r²SCAN run on WVZr₂ [R3̄m] finished: transverse speed of sound in a polycrystal = 2.112 km/s, elastic Debye temperature = 265.9 K
AM05 run on ordered PbS₀.₈Se₀.₂ [C2/m] (remark: doubtful: it includes the strain energy of another functional's geometry) finished: energy of formation = -0.5 eV/atom
PET-OMAD-S (machine-learned potential) run on ordered Hf₀.₅Zr₀.₅O₂ [I4₁/a] finished: elastic Debye temperature = 451.5 K
PET-MAD-S 1.6 (machine-learned potential) run on Al₃B₂As₄Sb [R3m] finished: lowest optical phonon at the zone centre (negative if imaginary) = 44.56 cm⁻¹
AM05 run on GaLaSe₂ [P2₁], at p = 4 GPa finished: computed band gap = 0.4 eV
r²SCAN run on Zn₄SSe₂Te [Cmmm] finished: energy of formation = -0.5 eV/atom
r²SCAN+rVV10 run on NbNiCu2 [P4mm] finished: density of states within about 0.2 eV of the Fermi level = 0.524 states/eV per atom, mean Fermi velocity = 4.566 10⁵ m/s
PBEsol run on HfMg₂O₄ [C2/m], (100)-plane biaxial strain: -1.5% (remark: without LO-TO splitting) finished: top optical phonon = 731 cm-1
PBEsol run on AuGeSiP3 [Cm] finished: bulk modulus = 92 GPa
r²SCAN+rVV10+SOC run on Cu2Ga2TeS3 [C2] finished: energy of formation = -0.6 eV/atom
r²SCAN run on scheelite-type lutetium orthovanadate [I4₁/a], (110)-plane biaxial strain: +1% finished: lowest optical phonon at the zone centre (negative if imaginary) = 108.8 cm⁻¹, mean electronic relative permittivity = 4.810, long-wavelength refractive index (mean over directions) = 2.193
PET-OMat-S (machine-learned potential) run on Fe₂Y₂CSi₂ [C2/m], at p = 4.5 GPa finished: lowest optical phonon at the zone centre (negative if imaginary) = 156.4 cm⁻¹
PET-MAD-S 1.6 (machine-learned potential) run on YPdIn [P-62m] finished: energy of formation = -0.9 eV/atom
LDA run on TaNi2Ag [P4/mmm] finished: density of states within about 0.2 eV of the Fermi level = 1.068 states/eV per atom, mean Fermi velocity = 2.391 10⁵ m/s
PET-OMat-S (machine-learned potential) run on GaAlZn₄Sr₂Ge₂ [Amm2] finished: bulk modulus = 51 GPa
HSE06 run on Al₃GaN₃P [Amm2], at p = 3 GPa finished: computed smallest direct gap = 0.387 eV
TM run on BiAg₂NaCl₆ [R3] (remark: doubtful) finished: hole mass (harmonic mean over directions) = 1.877 m_e
r²SCAN+D3(BJ) run on Sn₃Ti₂S₇Se₃ [P3m1] finished: hole mass (harmonic mean over directions) = 0.196 m_e, shear modulus (Hill average) = 23.74 GPa, Young's modulus (Hill average) = 58.63 GPa, elastic constant C11 = 135.4 GPa, elastic constant C12 = 33.21 GPa
PBEsol run on ZnCdMg₂TeSe₃ [Pmm2] finished: energy of formation = -0.8 eV/atom
PBEsol run on ZnCs₂O₂ [I4/mmm] finished: volume = 26 Å³/atom
LDA run on CoCr₂ [Fd3̄m], (111)-plane biaxial strain: -0.5% (remark: doubtful: the average over energy may be far from the value at the Fermi level itself, and can even change the other way) finished: density of states within about 0.2 eV of the Fermi level = 1.051 states/eV per atom
LDA run on ordered Cs₀.₈K₀.₂H [R3̄m] finished: lowest optical phonon at the zone centre (negative if imaginary) = 23.29 cm⁻¹
r²SCAN+D3(BJ) run on Tl₃KSr₂O₄ [Cm] (remark: doubtful) finished: hole mass (harmonic mean over directions) = 0.914 m_e
optB86b-vdW run on PtSnHf₂Se₈ [P3m1], lattice fixed to that of Hf₂SnPtS₈ finished: density of states within about 0.4 eV of the Fermi level = 0.169 states/eV per atom
r²SCAN run on ordered Si₀.₅Ge₀.₅ [P4̄m2] finished: energy of formation = 0.0 eV/atom
rMS-RPBEl run on ZnHg₂CdTeS₃ [Cm] (remark: doubtful: it includes the strain energy of another functional's geometry) finished: energy of formation = -0.3 eV/atom
r²SCAN run on LaLuO3 [P-6m2] finished: volume = 20 Å³/atom
TM run on Al₃W₃Nb₂TaTi₃ [Cmm2] (remark: doubtful: it includes the strain energy of another functional's geometry) finished: energy of mixing from TiNbWAl and TiTaWAl in the P4mm structure = 0.257 meV/atom
MACE-MPA-0 (machine-learned potential) run on HgCs₂Te₂ [I4/mmm] (remark: doubtful: it relaxed to a cell whose proportions differ from the given one's by over 8%) finished: shear modulus (Hill average) = 4.26 GPa, Young's modulus (Hill average) = 10.87 GPa, elastic constant C11 = 17.06 GPa, elastic constant C12 = 10.72 GPa, elastic constant C13 = 3.56 GPa, elastic constant C33 = 9.75 GPa
vdW-DF-C09 run on ZrSnPtTe6 [Cm] finished: energy of formation = -0.4 eV/atom
r²SCAN run on SnAu₄SiS₆ [Cm] finished: mean distance from the Au site to its 4 nearest neighbours = 2.704 Å
SG4 run on Al₃InP₂SbAs [Amm2], at p = 6 GPa finished: lowest optical phonon at the zone centre (negative if imaginary) = -41.55 cm⁻¹